Simulation summary

4H-SiC in P63mc, Mg on Si's site next to Mg on Si's site, on the hexagonal site of Si and the quasi-cubic site of Si, net spin 3 μB at charge -1 and 2 μB at charge -2, in a metastable form at charge -2 by DD-r²SCAN (remark: the spin is unsure; the pair isn't bound at some charges; such values missed their lab check) → relaxation energy (charge -1, from the geometry of charge -2) 0.36 eV, Huang Rhys factor (charge -1, from the geometry of charge -2) 5.1, effective phonon energy (charge -1, along the -1/-2 configuration coordinate) 62 meV, relaxation energy (charge -2, from the geometry of charge -1) 0.44 eV, Huang Rhys factor (charge -2, from the geometry of charge -1) 5.9, effective phonon energy (charge -2, along the -1/-2 configuration coordinate) 68 meV
sinoite (Si2N2O), P on the Si site, net magnetization 0 μB (q = -1), 1 μB (q = -2) by DFT-r2SCAN (remark: it has rearranged away from the named sites; one charge is never the lowest (negative U); from an extrapolated curve; such values missed their lab check) → relaxation energy (charge -2, from the geometry of charge -1) 2.11 eV, Huang Rhys factor (charge -2, from the geometry of charge -1) 73
Ge, substitutional Ir impurity by DD-RSH-CAM (remark: an unsure finite-size correction; unreliable, as a larger cell changes the relaxation energy greatly; this method missed its lab check on levels) → relaxation energy (electron capture at charge 0) 0.28 eV
GaN, pair made of a Ga monovacancy and Zn on the Ga site, net magnetization 3 μB (q = -1), 2 μB (q = -2) by DFT-HSE06 (remark: the spin is unsure; the pair isn't bound at some charges; such values missed their lab check) → relaxation energy (charge -1, from the geometry of charge -2) 0.46 eV, Huang Rhys factor (charge -1, from the geometry of charge -2) 11, effective phonon energy (charge -1, along the -1/-2 configuration coordinate) 33 meV, relaxation energy (charge -2, from the geometry of charge -1) 0.55 eV, Huang Rhys factor (charge -2, from the geometry of charge -1) 13, effective phonon energy (charge -2, along the -1/-2 configuration coordinate) 36 meV
diamond cubic Si in Fd-3m, In on Si's site next to In on Si's site, net spin 0 μB at charge 0 and 1 μB at charge -1 by DFT-HSE06 (remark: such values missed their lab check) → relaxation energy (charge 0, from the geometry of charge -1) 0.17 eV, Huang Rhys factor (charge 0, from the geometry of charge -1) 10, effective phonon energy (charge 0, along the 0/-1 configuration coordinate) 17 meV, relaxation energy (charge -1, from the geometry of charge 0) 0.20 eV, Huang Rhys factor (charge -1, from the geometry of charge 0) 9.6, effective phonon energy (charge -1, along the 0/-1 configuration coordinate) 20 meV
GaAs, Cl on the As site, net magnetization 1 μB (q = +1), 0 μB (q = 0) by HISS (remark: one charge is never the lowest (negative U); such values missed their lab check) → relaxation energy (charge 0, from the geometry of charge +1) 0.68 eV
HfZrO4 in Pc, zirconium–oxygen divacancy, 2Hf+1Zr-coordinated O site (mean 2.11 Å), net spin polarization 1 μB in the +1 charge state and 0 μB in the 0 charge state, 0 state taken in its metastable configuration by DFT-HSE06 (remark: such values missed their lab check) → relaxation energy (charge +1, from the geometry of charge 0) 1.51 eV, Huang Rhys factor (charge +1, from the geometry of charge 0) 38, effective phonon energy (charge +1, along the +1/0 configuration coordinate) 36 meV, relaxation energy (charge 0, from the geometry of charge +1) 1.62 eV, Huang Rhys factor (charge 0, from the geometry of charge +1) 38, effective phonon energy (charge 0, along the +1/0 configuration coordinate) 39 meV
InGaZnO4 in P2/m, pair made of a Zn monovacancy and W on the In site, cations ordered, In site, first shell of 6 O with mean distance 2.19 Å, m_tot = 0 μB at q = +1 and 1 μB at q = 0 by DFT-HSE06 (remark: such values missed their lab check) → relaxation energy (charge +1, from the geometry of charge 0) 0.89 eV, Huang Rhys factor (charge +1, from the geometry of charge 0) 21, effective phonon energy (charge +1, along the +1/0 configuration coordinate) 37 meV, relaxation energy (charge 0, from the geometry of charge +1) 0.90 eV, Huang Rhys factor (charge 0, from the geometry of charge +1) 21, effective phonon energy (charge 0, along the +1/0 configuration coordinate) 36 meV
BN in F-43m, Ni on the B site, net magnetization 2 μB (q = +1), 3 μB (q = 0) by DD-r²SCAN (remark: such values missed their lab check) → relaxation energy (charge +1, from the geometry of charge 0) 0.32 eV, Huang Rhys factor (charge +1, from the geometry of charge 0) 3.0, effective phonon energy (charge +1, along the +1/0 configuration coordinate) 83 meV, relaxation energy (charge 0, from the geometry of charge +1) 0.37 eV, Huang Rhys factor (charge 0, from the geometry of charge +1) 3.3, effective phonon energy (charge 0, along the +1/0 configuration coordinate) 92 meV
hexagonal La2O3 in P-3m1, N on the O site, μ_tot(q = +1) = 0 μB, μ_tot(q = 0) = 1 μB, q = 0 in a metastable atomic configuration by DFT-r2SCAN (remark: one charge is never the lowest (negative U); from an extrapolated curve; such values missed their lab check) → relaxation energy (charge 0, from the geometry of charge +1) 0.92 eV, Huang Rhys factor (charge 0, from the geometry of charge +1) 37
β-Ga2O3 in C2/m, Be on Ga's site, on the Ga site with 4 O neighbours at a mean 1.84 Å, net spin 2 μB at charge +1 and 1 μB at charge 0 by DFT-r2SCAN (remark: the same atoms are lower as another defect; one charge would lose its carrier to a band; from an extrapolated curve; such values missed their lab check) → relaxation energy (charge +1, from the geometry of charge 0) 0.57 eV, Huang Rhys factor (charge +1, from the geometry of charge 0) 15
beta-Si3N4 in P63/m, pair made of O at an interstitial site and P on the Si site, μ_tot(q = +1) = 0 μB, μ_tot(q = 0) = 1 μB, q = +1 in a metastable atomic configuration by DFT-r2SCAN (remark: it has rearranged away from the named sites; the pair isn't bound at some charges; one charge would lose its carrier to a band; from an extrapolated curve; such values missed their lab check) → relaxation energy (charge +1, from the geometry of charge 0) 1.19 eV
baddeleyite (ZrO2), Tc on the Zr site, net magnetization 1 μB (q = -4), 0 μB (q = -5) by DFT-r2SCAN (remark: one charge is never the lowest (negative U); such values missed their lab check) → relaxation energy (charge -4, from the geometry of charge -5) 0.72 eV, Huang Rhys factor (charge -4, from the geometry of charge -5) 17, effective phonon energy (charge -4, along the -4/-5 configuration coordinate) 33 meV, relaxation energy (charge -5, from the geometry of charge -4) 0.65 eV, Huang Rhys factor (charge -5, from the geometry of charge -4) 15, effective phonon energy (charge -5, along the -4/-5 configuration coordinate) 32 meV
hafnon (HfSiO4), Ni on the Hf site, net magnetization 2 μB (q = 0), 3 μB (q = -1) by DFT-r2SCAN (remark: one charge would lose its carrier to a band; such values missed their lab check) → relaxation energy (charge -1, from the geometry of charge 0) 5.17 eV
AlSb, C on the Al site by DFT-HSE06 (remark: unreliable, as a larger cell changes the relaxation energy greatly; this method missed its lab check on levels) → relaxation energy (electron capture at charge +1) 0.11 eV
sapphire (Al2O3), Ge on the Al site, net magnetization 0 μB (q = +1), 1 μB (q = 0) by DFT-HSE06 (remark: one charge is never the lowest (negative U); such values missed their lab check) → relaxation energy (charge +1, from the geometry of charge 0) 2.05 eV, Huang Rhys factor (charge +1, from the geometry of charge 0) 29, effective phonon energy (charge +1, along the +1/0 configuration coordinate) 66 meV, relaxation energy (charge 0, from the geometry of charge +1) 1.99 eV, Huang Rhys factor (charge 0, from the geometry of charge +1) 30, effective phonon energy (charge 0, along the +1/0 configuration coordinate) 62 meV
InP, Ru on the In site, net magnetization 0 μB (q = +1), 1 μB (q = 0) by DD-r²SCAN (remark: such values missed their lab check) → relaxation energy (charge +1, from the geometry of charge 0) 0.19 eV, Huang Rhys factor (charge +1, from the geometry of charge 0) 11, effective phonon energy (charge +1, along the +1/0 configuration coordinate) 15 meV, relaxation energy (charge 0, from the geometry of charge +1) 0.19 eV, Huang Rhys factor (charge 0, from the geometry of charge +1) 11, effective phonon energy (charge 0, along the +1/0 configuration coordinate) 15 meV
monoclinic HfO2, pair made of Si on the Hf site and C on the O site, 3-fold Hf-coordinated O site, mean distance 2.08 Å, total magnetic moment 1 μB for q = +3 and 0 μB for q = +2 by DD-r²SCAN (remark: it has rearranged away from the named sites; such values missed their lab check) → relaxation energy (charge +3, from the geometry of charge +2) 1.53 eV, Huang Rhys factor (charge +3, from the geometry of charge +2) 38, effective phonon energy (charge +3, along the +3/+2 configuration coordinate) 37 meV, relaxation energy (charge +2, from the geometry of charge +3) 1.44 eV, Huang Rhys factor (charge +2, from the geometry of charge +3) 34, effective phonon energy (charge +2, along the +3/+2 configuration coordinate) 38 meV
cassiterite (SnO2), Ni on the Sn site, net magnetization 3 μB (q = -1), 2 μB (q = -2) by DD-r²SCAN (remark: the spin is unsure; such values missed their lab check) → relaxation energy (charge -1, from the geometry of charge -2) 0.78 eV, Huang Rhys factor (charge -1, from the geometry of charge -2) 12, effective phonon energy (charge -1, along the -1/-2 configuration coordinate) 61 meV, relaxation energy (charge -2, from the geometry of charge -1) 0.78 eV, Huang Rhys factor (charge -2, from the geometry of charge -1) 12, effective phonon energy (charge -2, along the -1/-2 configuration coordinate) 60 meV
tetragonal SrTiO3 in I4/mcm, vacancy of Sr, net spin 1 μB at charge -1 and 0 μB at charge -2 by DD-r²SCAN (remark: one charge is never the lowest (negative U); depends on the cell's size; may include a distortion of the host itself; from an extrapolated curve; such values missed their lab check) → relaxation energy (charge -1, from the geometry of charge -2) 1.20 eV, Huang Rhys factor (charge -1, from the geometry of charge -2) 44
rutile (TiO2), Fe on the Ti site, net magnetization 3 μB (q = +1), 4 μB (q = 0) by DFT-r2SCAN (remark: one charge is never the lowest (negative U); the spin is unsure; depends on the cell's size; from an extrapolated curve; such values missed their lab check) → relaxation energy (charge +1, from the geometry of charge 0) 0.84 eV, Huang Rhys factor (charge +1, from the geometry of charge 0) 21
cubic Y2O3 in Ia-3, Zr on the Y site, on Y bonded to 6 O at 2.28 Å on average, magnetization 1 μB per cell at charge 0 and 0 μB per cell at charge -1, not the lowest-energy form at charge -1 by HISS (remark: a lower electronic state was found; such values missed their lab check) → relaxation energy (charge 0, from the geometry of charge -1) 1.17 eV, Huang Rhys factor (charge 0, from the geometry of charge -1) 48, effective phonon energy (charge 0, along the 0/-1 configuration coordinate) 20 meV, relaxation energy (charge -1, from the geometry of charge 0) 1.15 eV, Huang Rhys factor (charge -1, from the geometry of charge 0) 34, effective phonon energy (charge -1, along the 0/-1 configuration coordinate) 28 meV
α-quartz SiO2 in P3221, B at an interstitial site, μ_tot(q = +1) = 0 μB, μ_tot(q = 0) = 1 μB, q = 0 in a metastable atomic configuration by DFT-HSE06 (remark: one charge is never the lowest (negative U); from an extrapolated curve; such values missed their lab check) → relaxation energy (charge 0, from the geometry of charge +1) 1.56 eV, Huang Rhys factor (charge 0, from the geometry of charge +1) 58
α-quartz GeO2, Y on the Ge site, net magnetization 1 μB (q = 0), 0 μB (q = -1) by DFT-HSE06 (remark: the same atoms are lower as another defect; such values missed their lab check) → relaxation energy (charge 0, from the geometry of charge -1) 1.06 eV, relaxation energy (charge -1, from the geometry of charge 0) 1.95 eV